Simulation summary

At the BEEF-vdW level, the (0001) face of Cu₃Zn (space group P6₃/mmc) (8.4 Å thin film) shows a mean density of states in a window of roughly ±0.2 eV centred on EF of 0.443 states/eV per atom.

At the r²SCAN level, the (001) face of ZrCoGe (space group Pnma) (10.7 Å thin film) shows a mean density of states in a window of roughly ±0.2 eV centred on EF of 0.846 states/eV per atom.

At the r2SCAN+rVV10 level, the (110) face of Ti₄RuFe₃ (space group P4/mmm) (10.4 Å thin film) shows a mean density of states in a window of roughly ±0.2 eV centred on EF of 0.653 states/eV per atom.

At the PBEsol level, a slab model of the (112̄0) surface of PtNiO₂ (thickness t ≈ 7 Å (ordered-cell indices), Cr substitution at the outermost Ni sites) shows a mean density of states in a window of roughly ±0.2 eV centred on EF of 0.412 states/eV per atom and a spin polarisation near the Fermi level of 55.43 %.

According to PBEsol, the (112̄0) face of Hf₃ZrCN₂ (space group R3m) (4.8 Å thin film) has a mean density of states in a window of roughly ±0.2 eV centred on EF of 0.635 states/eV per atom.

At the LDA level, the (100) face of Li₂InSbSe₄ (space group I4̄m2) (13.9 Å thin film) shows a mean density of states in a window of roughly ±0.2 eV centred on EF of 0.077 states/eV per atom.

At the r²SCAN level, the (001) face of Pd₂InSb (space group P2₁/c) (15.4 Å thin film) shows a mean density of states in a window of roughly ±0.2 eV centred on EF of 0.363 states/eV per atom.

At the HSE06 level, a slab model of the (100) surface of Fe₂Pd₈Ag (roughly 13 angstroms thick, using the ordered phase's crystallographic axes) shows a mean density of states in a window of roughly ±0.2 eV centred on EF of 0.326 states/eV per atom, a spin polarisation near the Fermi level of -37.30 % and a largest local magnetic moment (spin contribution) of 3.822 μ_B.